Relaxed structures from a DFT study of Ag on Cd's site next to Na on Cd's site in CdTe (F-43m)

They can include metastable forms, forms that only their symmetry keeps from distorting, and reference structures, such as a clean host or a free molecule. Many lattices were held, and may come from another functional. Learned potentials proposed many of the starting structures, and made any amorphous part.

A supercell with the defect (1 Ag, 30 Cd, 1 Na and 32 Te atoms), relaxed in r2SCAN:
64
Lattice="0 0 13.1147 0 13.1149 0 -13.1149 0 0" pbc="T T T"
Cd -6.668 0.042 0.025
Cd -0.157 6.545 0.013
Cd -12.975 13.064 0.026
Cd -9.845 9.633 0.082
Cd -3.27 9.791 0.067
Te -8.447 5.526 1.031
Te -4.926 1.694 1.527
Na -5.396 5.077 1.481
Te -11.406 1.693 1.638
Te -4.917 8.161 1.62
Te -8.206 11.408 1.633
Te -1.658 11.554 1.624
Te -1.751 4.894 1.663
Te -11.728 8.267 1.67
Cd -3.332 0.09 3.225
Cd -0.015 3.311 3.247
Cd -9.967 6.716 3.197
Cd -6.45 9.838 3.248
Cd -9.792 13.108 3.263
Cd -3.192 6.782 3.353
Cd -0.098 9.985 3.351
Ag -6.145 2.899 3.659
Te -8.206 8.219 4.85
Te -8.21 1.656 4.902
Te -1.644 1.664 4.894
Te -11.406 4.92 4.865
Te -4.926 5.031 4.864
Te -11.454 11.51 4.942
Te -4.896 11.515 4.926
Te -1.528 8.241 5.052
Cd -6.598 0.035 6.523
Cd -0.034 0.016 6.542
Cd -3.332 3.333 6.467
Cd -6.668 6.533 6.516
Cd -9.843 9.795 6.528
Cd -9.792 3.294 6.565
Cd -12.975 6.531 6.609
Cd -3.293 9.848 6.564
Te -1.658 4.934 8.119
Te -11.454 1.615 8.163
Te -4.896 1.631 8.157
Te -4.911 8.118 8.166
Te -8.232 11.484 8.188
Te -1.627 11.464 8.209
Te -8.206 4.924 8.264
Te -11.357 8.164 8.297
Cd -6.165 10.185 9.488
Cd -0.098 3.206 9.688
Cd -6.45 3.31 9.834
Cd -13.075 9.843 9.829
Cd -3.293 13.108 9.824
Cd -9.843 0.029 9.878
Cd -3.269 6.49 9.882
Cd -9.845 6.476 10.039
Te -1.528 1.506 11.432
Te -11.728 4.887 11.406
Te -1.663 8.236 11.437
Te -8.206 1.708 11.453
Te -4.916 4.938 11.512
Te -11.357 11.376 11.509
Te -4.911 11.507 11.554
Te -8.194 7.495 12.177
Cd -3.192 3.204 12.89
Cd -9.967 3.361 12.957

A supercell with the defect (1 Ag, 30 Cd, 1 Na and 32 Te atoms), relaxed in HSE06:
64
Lattice="0 0 13.1147 0 13.1149 0 -13.1149 0 0" pbc="T T T"
Cd -6.651 0.041 0.021
Cd -0.148 6.545 0.013
Cd -12.987 13.065 0.02
Cd -9.854 9.65 0.093
Cd -3.272 9.788 0.065
Te -8.483 5.537 1.021
Te -4.919 1.691 1.533
Na -5.44 5.1 1.457
Te -11.413 1.684 1.638
Te -4.916 8.166 1.626
Te -8.199 11.413 1.63
Te -1.656 11.547 1.621
Te -1.743 4.896 1.662
Te -11.72 8.263 1.673
Cd -3.322 0.083 3.225
Cd -0.014 3.308 3.249
Cd -9.973 6.716 3.216
Cd -3.195 6.77 3.349
Cd -6.454 9.838 3.252
Cd -0.092 9.979 3.347
Cd -9.792 13.104 3.263
Ag -6.167 2.903 3.654
Te -8.22 1.647 4.911
Te -1.641 1.661 4.896
Te -11.413 4.919 4.873
Te -4.919 5.025 4.866
Te -8.203 8.217 4.856
Te -11.451 11.504 4.941
Te -4.895 11.516 4.926
Te -1.532 8.24 5.04
Cd -6.594 0.035 6.523
Cd -0.023 0.016 6.541
Cd -3.322 3.332 6.474
Cd -6.651 6.536 6.517
Cd -9.839 9.795 6.533
Cd -9.792 3.295 6.568
Cd -12.987 6.537 6.607
Cd -3.281 9.853 6.558
Te -1.656 4.936 8.125
Te -11.451 1.617 8.168
Te -4.895 1.632 8.156
Te -4.9 8.127 8.162
Te -8.226 11.485 8.188
Te -1.619 11.465 8.207
Te -8.199 4.927 8.259
Te -11.361 8.165 8.293
Cd -6.157 10.188 9.484
Cd -0.092 3.21 9.693
Cd -3.281 -0.001 9.819
Cd -6.454 3.305 9.834
Cd -13.075 9.839 9.834
Cd -9.839 0.025 9.877
Cd -3.272 6.493 9.884
Cd -9.854 6.464 10.023
Te -1.532 1.517 11.432
Te -11.72 4.884 11.409
Te -1.661 8.232 11.441
Te -8.203 1.701 11.455
Te -4.915 4.932 11.506
Te -11.361 11.379 11.507
Te -4.9 11.51 11.545
Te -8.23 7.487 12.185
Cd -3.195 3.209 12.902
Cd -9.973 3.341 12.956

A supercell with the defect (1 Ag, 30 Cd, 1 Na and 32 Te atoms), relaxed in PBEsol:
64
Lattice="0 0 13.1147 0 13.1149 0 -13.1149 0 0" pbc="T T T"
Cd -6.65 0.038 0.02
Cd -0.155 6.543 0.014
Cd -12.995 13.065 0.015
Cd -9.859 9.638 0.09
Cd -3.269 9.795 0.064
Te -8.543 5.507 1.05
Te -4.915 1.679 1.545
Na -5.477 5.098 1.46
Te -11.421 1.674 1.642
Te -4.914 8.178 1.633
Te -8.201 11.411 1.628
Te -1.652 11.545 1.624
Te -1.743 4.894 1.664
Te -11.734 8.269 1.673
Cd -3.312 0.077 3.234
Cd -0.013 3.308 3.25
Cd -10.002 6.725 3.227
Cd -9.778 -0.001 3.266
Cd -3.205 6.758 3.347
Cd -6.462 9.845 3.257
Cd -0.091 9.983 3.355
Ag -6.109 2.9 3.657
Te -8.183 1.673 4.884
Te -1.634 1.659 4.899
Te -11.421 4.915 4.883
Te -4.915 5.012 4.879
Te -8.206 8.214 4.856
Te -11.442 11.509 4.939
Te -4.89 11.514 4.924
Te -1.537 8.237 5.034
Cd -0.013 0.016 6.542
Cd -6.578 0.052 6.506
Cd -3.312 3.323 6.48
Cd -6.65 6.538 6.519
Cd -9.836 9.796 6.535
Cd -9.778 3.292 6.559
Cd -12.995 6.543 6.607
Cd -3.273 9.859 6.555
Te -1.653 4.933 8.127
Te -11.443 1.619 8.164
Te -4.89 1.634 8.159
Te -4.889 8.133 8.155
Te -8.221 11.512 8.161
Te -1.612 11.467 8.206
Te -8.201 4.93 8.262
Te -11.363 8.163 8.292
Cd -6.129 10.234 9.438
Cd -0.091 3.203 9.69
Cd -3.273 0.003 9.814
Cd -6.462 3.301 9.828
Cd -13.073 9.838 9.834
Cd -9.836 0.023 9.876
Cd -3.269 6.493 9.878
Cd -9.859 6.467 10.034
Te -1.537 1.524 11.435
Te -11.734 4.885 11.404
Te -1.663 8.23 11.442
Te -8.206 1.701 11.458
Te -4.914 4.925 11.494
Te -11.363 11.38 11.509
Te -4.889 11.518 11.54
Te -8.243 7.466 12.206
Cd -3.205 3.211 12.914
Cd -10.002 3.331 12.947

A supercell with the defect (1 Ag, 30 Cd, 1 Na and 32 Te atoms), relaxed in RPBE:
64
Lattice="0 0 13.1147 0 13.1149 0 -13.1149 0 0" pbc="T T T"
Cd -6.697 0.043 0.032
Cd -0.165 6.538 0.02
Cd -9.793 9.594 0.043
Cd -12.96 13.057 0.035
Cd -3.272 9.778 0.067
Te -8.375 5.511 1.047
Te -4.939 1.707 1.509
Na -5.335 5.031 1.526
Te -11.401 1.706 1.636
Te -4.965 8.132 1.566
Te -11.711 8.267 1.649
Te -8.216 11.396 1.636
Te -1.669 11.555 1.62
Te -1.781 4.896 1.662
Cd -3.347 0.106 3.215
Cd -0.024 3.321 3.236
Cd -9.948 6.709 3.18
Cd -6.427 9.844 3.238
Cd -3.203 6.828 3.341
Cd -0.092 9.986 3.341
Cd -9.804 13.103 3.259
Ag -6.191 2.921 3.636
Te -8.2 8.229 4.836
Te -8.225 1.658 4.9
Te -1.649 1.67 4.887
Te -11.401 4.921 4.851
Te -4.939 5.049 4.85
Te -11.461 11.513 4.948
Te -4.895 11.522 4.93
Te -1.519 8.244 5.059
Cd -6.624 0.024 6.533
Cd -0.057 0.012 6.545
Cd -3.347 3.343 6.452
Cd -6.697 6.526 6.515
Cd -9.849 9.785 6.521
Cd -9.804 3.299 6.569
Cd -12.96 6.523 6.616
Cd -3.314 9.834 6.574
Te -1.669 4.937 8.118
Te -11.461 1.61 8.159
Te -4.895 1.628 8.15
Te -4.932 8.097 8.175
Te -8.252 11.472 8.2
Te -1.643 11.457 8.215
Te -8.216 4.922 8.276
Te -11.339 8.154 8.31
Cd -6.209 10.142 9.53
Cd -0.092 3.216 9.686
Cd -6.427 3.32 9.828
Cd -13.061 9.852 9.82
Cd -3.314 13.098 9.839
Cd -9.849 0.036 9.888
Cd -3.272 6.49 9.894
Cd -9.793 6.514 10.079
Te -1.519 1.498 11.429
Te -8.2 1.722 11.444
Te -11.711 4.909 11.405
Te -1.655 8.242 11.43
Te -4.965 4.991 11.54
Te -11.339 11.363 11.519
Te -4.932 11.498 11.575
Te -8.068 7.485 12.187
Cd -3.203 3.216 12.845
Cd -9.947 3.377 12.963
